DFT results

bare monoclinic HfO2(001), surface Hf atom (bonded to 5 O, and to Cl of the adsorbate; 0.9 Å below the adsorbate-free surface's top heavy atom; Hf-O 1.97 to 2.45 Å, Hf-adsorbate Cl 2.76 Å; one of 2 alike) beside reacted Si2Cl6 (split into Cl4Si2 (on O) and 2 × Cl (on Hf)), coverage 0.95 per nm² / PBEsol ΔSCF on r2SCAN+rVV10 geometries (remark: its lab check passed, but had no case like this; the surface is metastable, as it has a lower form; other products may be lower; less sure for a transition metal in a compound) / Hf 4f7/2 CLS relative to the substrate component -0.27 eV